## HgLi2SiSe4 in #121
WC results
K0: 38 GPa

## SnPt3Te8 in C2/m
r²SCAN-L results
remark: doubtful: it includes the strain energy of another functional's geometry
energy relative to the ordered P-3m1 structure: 8.097 meV/atom

## Sc3GaAl2N6 in Cm, -1.6% uniaxial strain along [001]
DFT-r2SCAN results
average volume per atom: 12.1 Å³/atom

## Y4N2STe2 in #12, -1.6% uniaxial strain parallel to [001]
DFT-HSE06 results
unit-cell edge length a: 13.76 Å
unit-cell parameter b: 4.009 Å
unit-cell parameter c: 10.22 Å
mass per unit volume: 5.186 g/cm3
average nearest-neighbor distance ⟨dNN⟩: 2.427 Å
d_min(Y–first shell): 2.127 Å

## Zr4RhFe in I422
DFT-PBEsol results
N(E) within ~0.2 eV of EF: 1.108 states/eV per atom

## ZnMnF4 in #1
DFT-HSE06 results
remark: not the ground state
calculated band gap: 3.83 eV

## Pt3Ag2IrMo2 in #25, -3% uniaxial strain parallel to [001]
DFT (LDA) results
N(E) within ~0.2 eV of EF: 0.910 states/eV per atom

## ordered HfPtS1.5Se2.5 in #156
rev-vdW-DF2 results
E_form: -0.96 eV/atom